Calculations on neutral lanthanum on the lithium site (site 2 of 3) in LaLi3At6 (C2, No. 5) (supercell size: 30 atoms) with DFT (r2SCAN) yield an average outward displacement of the defect's nearest neighbors of 0.189 Å and a largest atomic shift in the host crystal of 0.388 Å.

Calculations on a neutral vacant technetium site in cesium technetium chloride CsTcCl6 (R-3m, No. 166) (supercell size: 32 atoms) with DFT (r2SCAN) yield an average outward displacement of the defect's nearest neighbors of 0.037 Å and a largest atomic shift in the host crystal of 0.372 Å.

With DFT (r2SCAN), we obtain for neutral vanadium on the nickel site (site 3 of 3) in V3Ni5 intermetallic (Pbam, No. 55) (supercell size: 32 atoms) an average outward displacement of the defect's nearest neighbors of 0.034 Å and a largest atomic shift in the host crystal of 0.123 Å.

Calculations on a neutral vacant oxygen site (site 4 of 7) in thorium tantalum oxide ThTa2O7 (P-1, No. 2) (supercell size: 40 atoms) with DFT (r2SCAN) (remark: doubtful: the result may have an error that comes from the set-up or the analysis) yield an average outward displacement of the defect's nearest neighbors of 0.042 Å.

With DFT (PBEsol), we obtain for a neutral Zn-on-Te antisite (site 3 of 4) in Cd5Zn2Se3Te4 (P1) (28-atom cell) an average outward displacement of the defect's nearest neighbors of -0.172 Å and a largest atomic shift in the host crystal of 0.891 Å.

Calculations on neutral lanthanum on the manganese site in La2MnIr3 intermetallic (R-3m, No. 166) (supercell size: 24 atoms) with DFT (r2SCAN) yield an average outward displacement of the defect's nearest neighbors of 0.116 Å and a largest atomic shift in the host crystal of 0.118 Å.

With DFT (r2SCAN), we obtain for a neutral vacant tungsten site (next to 7 Nb and 1 W) in Nb13W3 intermetallic (Amm2, No. 38) (supercell size: 32 atoms) an average outward displacement of the defect's nearest neighbors of -0.087 Å and a largest atomic shift in the host crystal of 0.115 Å.

With DFT (r2SCAN), we obtain for a neutral vacant nitrogen site (site 2 of 3) in scandium nitride Sc6N5 (C2/m, No. 12) (supercell size: 33 atoms) an average outward displacement of the defect's nearest neighbors of 0.076 Å and a largest atomic shift in the host crystal of 0.080 Å.